Cu at the Σ11 (332)[1-10] symmetric tilt grain boundary in bcc Mo (substituting for Mo, 4.3 solute atoms per nm²) was studied in PBEsol + Landauer transport (remark: the same calculation in r2SCAN missed its lab check on pure metals' clean boundaries; may not be converged), where its solute contribution to the specific grain boundary resistance equals -0.052 fΩ m², its specific resistance (resistance × area) equals 0.834 fΩ m², its average electron reflection coefficient equals 50.9 % and its ballistic Landauer conductance per unit area equals 0.6110 ×10¹⁵ S/m².